Computed values

r²SCAN+rVV10 with HSE06 band edges predicts that interstitial P in In3AlAs4 (space group P-43m) (an ordered alloy) (remark: a lower state may be missing) has a highest thermodynamically stable charge state of 1 e and a lower end of the stable charge-state range of 0.00 e.
DD-RSH-CAM gives Ir at the Ga position (Ir_Ga) in indium gallium zinc oxide (ZnInGaO4) (space group R3m, #160) (remark: a charge may not be stable; the carriers may be the host's own) a highest thermodynamically stable charge state of 4 e.
HSE predicts that Hf at the C position (Hf_C) in beta-silicon carbide (remark: a charge may not be stable) has a highest thermodynamically stable charge state of 4 e.
DD-RSH-CAM gives Rh at the Ga position (Rh_Ga) in ZB gallium(III) arsenide a highest thermodynamically stable charge state of 1 e.
HSE gives an interstitial Ru atom (Ru_i) in zinc-blende aluminum arsenide (space group F-43m, #216) (remark: a lower state may be missing; this method missed its lab check) a highest thermodynamically stable charge state of 2 e and a lower end of the stable charge-state range of 0.00 e.
HSE predicts that Cr on Te's site in alpha-TeO2 (space group P41212) (remark: this method missed its lab check) has a highest thermodynamically stable charge state of 2 e and a lower end of the stable charge-state range of -2 e.
DD-RSH-CAM gives an interstitial Zn atom (Zn_i) in B-niobium(V) oxide (remark: a lower state may be missing; a further charge may be stable; this method missed its lab check) a highest thermodynamically stable charge state of 2 e and a lower end of the stable charge-state range of 0.00 e.
HSE predicts that substitutional defect Si_Se in an unsupported 2H-WSe2 sheet one monolayer thick has a q_max (stable charge states) of 0.00 e and a lowest accessible stable charge state q of -1 e.
HSE predicts that P on Te's site in α-As2Te3 (space group C2/m) (on the 4i site with 3 As neighbours at a mean 2.80 Å) (remark: this method missed its lab check) has a highest thermodynamically stable charge state of 0.00 e and a lower end of the stable charge-state range of -1 e.
r²SCAN+rVV10 with HSE06 band edges predicts that interstitial C in zinc-blende InSb (space group F-43m) (remark: a lower state may be missing; a further charge may be stable; this method missed its lab check) has a highest thermodynamically stable charge state of 1 e and a lower end of the stable charge-state range of 0.00 e.
HSE predicts that F on O's site in HfZrO4 (space group P-1) (an ordered alloy, on the 2i site with 1 Hf + 2 Zr + 1 O neighbours at a mean 2.20 Å) (remark: a further charge may be stable; this method missed its lab check) has a highest thermodynamically stable charge state of 1 e and a lower end of the stable charge-state range of 0.00 e.
DD-RSH-CAM gives Se at the N position (Se_N) in β-silicon nitride (2c site, 3-fold coordinated by silicon, average site–Si distance 1.73 Å) (remark: the carriers may be the host's own; a charge may not be stable; this method missed its lab check) a highest thermodynamically stable charge state of 3 e.
HSE gives Mn on Ge's site in zinc-blende GeSi (space group F-43m) (remark: this method missed its lab check) a highest thermodynamically stable charge state of 0.00 e.
r²SCAN with HSE06 band edges gives Zr at the Ga position (Zr_Ga) in zinc-blende gallium(III) phosphide (remark: this method missed its lab check) a highest thermodynamically stable charge state of 1 e and a lower end of the stable charge-state range of -1 e.
r²SCAN+rVV10 with HSE06 band edges predicts that La at the Zn position (La_Zn) in zinc-blende ZnTe (remark: a further charge may be stable; this method missed its lab check) has a highest thermodynamically stable charge state of 1 e and a lower end of the stable charge-state range of 0.00 e.
r²SCAN with HSE06 band edges predicts that H at the O position (H_O) in PZT 50/50 (Pb2ZrTiO6) (space group R3m, #160) (Wyckoff position 9b, coordinated by 1 Ti and 1 Zr at 2.05 Å on average) (remark: this method missed its lab check) has a highest thermodynamically stable charge state of 1 e and a lower end of the stable charge-state range of -1 e.
DD-RSH-CAM predicts that Ru at the Cd position (Ru_Cd) in wurtzite cadmium sulphide has a highest thermodynamically stable charge state of 2 e and a lower end of the stable charge-state range of 0.00 e.
r²SCAN with HSE06 band edges predicts that Ru at the Hf position (Ru_Hf) in hafnia (HfO2) (space group Pca2_1, #29) (remark: a charge may not be stable; the carriers may be the host's own) has a highest thermodynamically stable charge state of 4 e.
DD-RSH-CAM predicts that interstitial Ru in C (space group Fd-3m) (remark: a lower state may be missing; this method missed its lab check) has a highest thermodynamically stable charge state of 2 e and a lower end of the stable charge-state range of -1 e.
HSE gives an interstitial Ru atom (Ru_i) in ScAl7N8 (space group Cm, #8) (ordered alloy) (remark: a lower state may be missing; this method missed its lab check) a highest thermodynamically stable charge state of 3 e and a lower end of the stable charge-state range of -2 e.
DD-RSH-CAM predicts that interstitial As in InAl7N8 (space group Cm) (an ordered alloy) (remark: a lower state may be missing; the guest may have taken a host atom's site; this method missed its lab check) has a highest thermodynamically stable charge state of 5 e.
HSE predicts that interstitial Mo in AlSb (space group F-43m) (remark: a lower state may be missing; a charge may not be stable; this method missed its lab check) has a highest thermodynamically stable charge state of 2 e.
DD-RSH-CAM predicts that Mn at the Zr position (Mn_Zr) in monoclinic zirconium dioxide (remark: the carriers may be the host's own; a charge may not be stable; a further charge may be stable; this method missed its lab check) has a highest thermodynamically stable charge state of 3 e.
DD-RSH-CAM predicts that an interstitial As atom (As_i) in rhombohedral bismuth(III) telluride (remark: a lower state may be missing; a further charge may be stable; this method missed its lab check) has a highest thermodynamically stable charge state of 3 e and a lower end of the stable charge-state range of -1 e.